Within DFT-HSE06, an atomically thin sheet of HfSnS4 is found to have a valence band maximum below the vacuum level of 7.26 eV.
The (110) surface of chalcopyrite CuAlSe2 [I-42d] (6.0 Å film) was studied in r2SCAN+D3(BJ)-ATM, where its valence band maximum below the vacuum level equals 5.68 eV.
Within DFT-PBE, ordered GaP0.8As0.2 (010) [Cm, No. 8] (film thickness 7.9 Å) is found to have a valence band maximum below the vacuum level of 5.29 eV.
Within DFT-PBE, the (11-20) surface of Li2TaSbO6 [R-3] (5.2 Å film) is found to have a valence band maximum below the vacuum level of 6.62 eV.
Within PBE+D3, hexagonal lanthanum oxysulphide (11-20) (film thickness 8.1 Å) is found to have a valence band maximum below the vacuum level of 4.09 eV.
GaAl2PAs2 (010) [Imm2, No. 44] (film thickness 12.0 Å) was studied in SCAN, where its valence band maximum below the vacuum level equals 5.53 eV.
ordered CdSe0.5Te0.5 (11-20) [P3m1, No. 156] (film thickness 4.4 Å) was studied in DFT-PBEsol, where its valence band maximum below the vacuum level equals 5.70 eV.
Rh2O3(II)-type aluminum(III) oxide (010) (film thickness 4.8 Å) was studied in PBE+D3(BJ), where its valence band maximum below the vacuum level equals 6.20 eV.